one F atom replacing one O atom in amorphous In-Zn oxide (In:Zn atomic ratio 5:1), O site originally coordinated by Zn (1.93 Å) and two In (2.10, 2.14 Å), E_F at the CBM, referenced to ½F2 and ½O2 | DFT (r2SCAN) (remark: a learned potential made the glass; not checked against measurements; one site in one model) | formation energy in charge state +1: -2.26 eV
AgCa2Si3 (space group Fmmm), r2SCAN-relaxed structure, a < b < c | HSE06 + Boltzmann transport with a constant mean free path (remark: the same calculation in r2SCAN missed its lab check; the mean Hall coefficient's sign depends on the scattering that is assumed; so anisotropic that a polycrystal's value can lie far from the mean) | ordinary low-field Hall coefficient R_H for B ∥ a at 295 K (negative for electrons): -5.34 ×10⁻¹⁰ m³/C | ordinary Hall effect (OHE) coefficient in a weak b-axis magnetic field at 295 K (negative for electrons): -18.3 ×10⁻¹⁰ m³/C | initial slope dρ_H/dB of the ordinary Hall resistivity at 295 K for B ∥ c (negative if electron-like): 14.8 ×10⁻¹⁰ m³/C | orientation-averaged normal Hall coefficient at 295 K (low field, negative for n-type conduction): -2.94 ×10⁻¹⁰ m³/C
phosphosilicate glass (P/Si molar ratio 0.125, simulated as Si32P4O74), reaction Si-O + H2 → Si-H + H-O of one molecule with one Si-O bond, single site chosen for a low-energy product: bond length 1.63 Å, Si under attack with 4 O neighbors, departing O with 2 Si neighbors and a bond angle of 156° | r2SCAN+rVV10 (remark: the glass is a bond-switching model) | zero-point energy correction to the pre-reaction complex energy (relative to the free gas and the empty glass): 0.15 eV | zero-point energy (ZPE) contribution to the transition state energy, referenced to the isolated molecule and the empty glass: 0.13 eV | ΔE_ZPE for the reaction (starting from the free gas and the empty glass): 0.25 eV
iridium (space group Fm-3m), substitutional Re (Ir site) at the 1/2⟨110⟩ dislocation of 60° character, b = 1/2⟨110⟩, ξ ∥ ⟨110⟩, (111) glide plane, defect repeated periodically every 8.1 Å along the line | RPBE on PBEsol geometries (remark: the same calculation in r2SCAN missed its lab check in other metals) | segregation energy to the dislocation, sign chosen so that positive means attraction: 0.14 eV
a-In–Ga–Zn–O with cation ratio In:Ga:Zn = 3:1:2, O atom (bonded to 3 In and 1 Zn; 3.13 Å from the defect) at an O vacancy holding two H (charge +2; as one H on metal and a hydroxyl; the missing O was bonded to 2 In and 1 Ga; nearest metals In at 2.1 Å, In at 2.4 Å, Ga at 2.4 Å, Ga at 3.2 Å and Zn at 3.5 Å) | LAK on r2SCAN geometries (remark: such values missed their lab check; a learned potential made the glass) | ¹⁷O NMR quadrupolar coupling parameter C_Q: 3.30 MHz
4H-silicon carbide, F(C)–v(Si) center, 4H polytype, charge 0, spin 1/2, on the hexagonal site of C and the quasi-cubic site of Si, about C1 symmetry, nucleus: C with 3 Si at 1.78 to 1.80 Å, 3.34 Å from the atom with the most spin | PBEsol on HSE06 geometries | isotropic HFCC for ¹³C: 44.7 MHz | ¹³C anisotropic hyperfine parameter b (A∥ = a + 2b): 20.8 MHz | Voronoi atomic spin population ρ: 0.237 electrons
a-Nb2O5, one He atom, closest guest–host pair He···O at 2.35 Å, in one cell's bottleneck, bounded by a ring of 6 Nb plus 6 O and centred 2.08 Å from the nearest atom of the glass without the guest | transition-state theory on r2SCAN+rVV10 (remark: not checked against measurements; a learned potential made the glass; uncertain by an order of magnitude or more; a real film may be far more permeable) | decadic logarithm of the gas permeability coefficient in mol·m⁻¹·s⁻¹·Pa⁻¹ for that cell at infinite dilution and 25 °C: -16.3 | decadic logarithm of the gas permeability coefficient in mol·m⁻¹·s⁻¹·Pa⁻¹ for that cell at infinite dilution and 200 °C: -15.1 | decadic logarithm of the gas permeability coefficient in mol·m⁻¹·s⁻¹·Pa⁻¹ for that cell at infinite dilution and 400 °C: -14.5
YAl3N4 (space group Cm), W on Al's site, an ordered alloy, on the 2a site with 4 N neighbours at a mean 1.96 Å | DFT (r2SCAN) (remark: the spin is unsure) | on-site magnetic moment of W in the -1 charge state, integrated over the PAW sphere: 1.21 μB
CH2C(CH2)NCHC* → CH2C(CH2)N* + CHC* step on the Ni-terminated (100) facet of δ-Ni2Si, indexed with b < a < c | harmonic transition-state theory on optB88-vdW//rev-vdW-DF2 (remark: the same calculation in rev-vdW-DF2 missed its lab check on barriers; the surface itself rearranges) | log₁₀ of the forward rate constant k_f (s⁻¹) at 200 °C: -0.2 | log₁₀ of the forward rate constant k_f (s⁻¹) at 300 °C: 2.3 | log₁₀ of the forward rate constant k_f (s⁻¹) at 400 °C: 4.0
TiI3 on the Si-terminated (111) surface of C54-phase TiSi2 | detailed balance with unit sticking on RPBE//rev-vdW-DF2 (remark: the same calculation in rev-vdW-DF2 missed its lab check on binding energies) | base-10 logarithm of the desorption rate constant in s⁻¹ at 200 °C: 4.8 | base-10 logarithm of the desorption rate constant in s⁻¹ at 300 °C: 7.0 | base-10 logarithm of the desorption rate constant in s⁻¹ at 400 °C: 8.5
gas-phase reaction HfCl3I → HfCl3 + I | ωB97M(2)//PBE0-D3(BJ) (remark: not checked against measurements) | bond dissociation enthalpy at 298 K: 355.6 kJ/mol
amorphous indium-gallium oxide (3:1 In:Ga), O atom (neighbours In at 2.10 Å (which has 5 O), In at 2.16 Å (5 O), In at 2.22 Å (6 O); 3.62 Å from the defect) at an O vacancy holding one H (charge -1; as H on metal; the missing O was bonded to 3 In and 1 Ga; nearest metals In at 2.0 Å, Ga at 2.1 Å, In at 2.5 Å, In at 3.3 Å and In at 3.6 Å) | DFT (r2SCAN) (remark: not checked against measurements; a learned potential made the glass; it may ionize in a larger cell; metals trap two of the electrons, and in HSE06 such forms are almost never as stable as charge +1; includes a lasting rearrangement of the glass; without the cell's charged background, about 0.2 eV higher per unit of positive charge; with the core hole its sign may differ) | O 1s binding energy shift without final-state effects, relative to the O average in the defect-free film: -0.12 eV | change in the atom's initial-state O 1s binding energy on introducing the defect: -0.76 eV
amorphous Ta2O5 with 4.7 OH/nm², reaction BuSH → SBu* + H* (by S-H scission; BuSH = butanethiol), 1.27 nm² of surface per supercell | rev-vdW-DF2//r2SCAN+rVV10 (remark: not checked against measurements; one patch of a glass that a learned potential made; the slab has a lower form) | reaction energy with the products still adsorbed, referenced to the separated reactants: -0.59 eV
low-density non-crystalline InGaZnO4 (mass density 4.75 g/cm³), Zn atom (with a share of the trapped electrons; neighbours O at 1.85 and 2.05 Å; nearest metal In at 2.53 Å; 2.18 Å from the defect) at an O vacancy (charge 0; the missing O was bonded to 1 In and 2 Zn; nearest metals In at 2.0 Å, Zn at 2.2 Å, Zn at 2.6 Å, Ga at 3.1 Å and Ga at 3.3 Å) | DFT (r2SCAN) (remark: not checked against measurements; a learned potential made the glass; includes a lasting rearrangement of the glass; with the core hole its sign may differ) | Zn 1s binding energy shift without final-state effects, relative to the Zn average in the defect-free film: 0.85 eV | change in the atom's initial-state Zn 1s binding energy on introducing the defect: 0.78 eV
gas-phase reaction ZnH(SMe) → Zn + MeSH | transition-state theory on CCSD(T)//PBE0-D3(BJ) (remark: not checked against measurements) | log10 of the high-pressure-limit rate constant in s⁻¹ at 200 °C: -14.0 | log10 of the high-pressure-limit rate constant in s⁻¹ at 300 °C: -9.2 | log10 of the high-pressure-limit rate constant in s⁻¹ at 400 °C: -5.8
amorphous SiO2 with 4.1 OH per nm², reaction O-H* + O-BCl2* → (O)2BCl* + HCl (later ligand exchange; following O-H* + BCl3 → O-BCl2* + HCl; the grafted B is bonded to one O and one OH of the surface), 1.45 nm² cell | rev-vdW-DF2//r2SCAN+rVV10 (remark: r2SCAN+rVV10 missed its lab check on barriers; one patch of a glass that a learned potential made) | E_act: 0.51 eV | reverse barrier height with respect to the products in their adsorbed state: 0.87 eV
reaction cymene* → cyclo[C(C(CH3)2)CHCHC(CH3)CHCH]* + H* on Ru(10-11), cymene: p-cymene | r2SCAN+rVV10//rev-vdW-DF2 (remark: not checked against measurements) | energy of reaction with all species adsorbed separately: -0.63 eV
gas-phase reaction between CoCl2 and CH3 yielding CoCl and CH3Cl by abstraction | r2SCAN-D4//ωB97X-D3(BJ) (remark: the same calculation in ωB97M-V missed its lab check on transition metals' reaction enthalpies) | molar reaction enthalpy Δ_rH at T = 298 K: 75.4 kJ/mol
CuAu-I ordered In0.5Ga0.5As, C(As)–H(i) center, ordered phase of the alloy, minimum-energy defect configuration at each q | DFT (r2SCAN) (remark: not checked against measurements) | algebraically smallest eigenvalue of P_ij, the elastic dipole tensor, in the 0 charge state (positive if the crystal expands): -7.3 eV | intermediate eigenvalue of the elastic dipole tensor in charge state 0 (positive for lattice expansion): -6.4 eV | highest principal component of the elastic dipole tensor, P_max (charge state 0, positive for expansion of the host): 0.9 eV
reaction Cu(iPr-amd)* → Cu(CH3CH(CH2)NC(CH3)NCH(CH3)CH3)* + H* on Al-terminated θ-CuAl2(001) precovered with 21.9 Cu per nm², 1.83 nm² cell, iPr-amd: N,N'-diisopropylacetamidinate | harmonic transition-state theory on rev-vdW-DF2 (remark: this method missed its lab check on clean surfaces' barriers; the surface itself rearranges; counts from the reactant's rearranged layer; the top may be too high, as its layer is in a higher form than the reactant's; the layer is metastable; may be too fast, as any rise to the separated fragments isn't counted) | common logarithm of the reaction probability per molecule striking the surface from the gas at 300 °C: 0.0
the gas-phase dissociation TaCl5(AsH3)⁺ (in loosely held pieces) → TaCl4(AsH3) + Cl⁺ | ωB97M-V//ωB97X-D3(BJ) (remark: not checked against measurements; DFT may falsely share the charge between the ion's pieces) | ΔE of dissociation at 0 K: 7.27 eV
amorphous gallium-zinc oxide (5:1 Ga:Zn), H that isn't a hydroxyl's at interstitial H (charge 0; with a neutral H atom or a hole on O) | DFT (r2SCAN) (remark: a learned potential made the glass; such forms are almost never the stable ones) | isotropic part of the hydrogen-1 hyperfine tensor averaged over 5 sites: 1135 MHz | lowest ¹H Fermi contact hyperfine coupling among 5 sites: 1068 MHz | max. a_iso(¹H) over 5 sites: 1174 MHz | standard deviation (1σ) of the ¹H isotropic hyperfine coupling constant over 5 sites: 43 MHz
aqueous half-reaction [MnF4(H2O)2]⁻ + e⁻ ⇌ [MnF4]²⁻ + 2 H2O | r2SCAN-D4/SMD//B3LYP-D4 with no outer waters and a literature proton hydration energy (remark: the same calculation in ωB97M-V/SMD missed its lab check; the method's mean absolute error on like measurements is 0.26 V) | standard reduction potential on the SHE scale: -0.67 V
monoclinic HfO2, space group P21/c, doped with dysprosium (6.25% of cation sites) and containing 1.56% compensating oxygen vacancies, 0 GPa, Hf30Dy2O63 quasirandom supercell, single configuration | r2SCAN+rVV10 (remark: not checked against measurements) | bulk modulus K (VRH): 198 GPa | shear modulus G (VRH): 97 GPa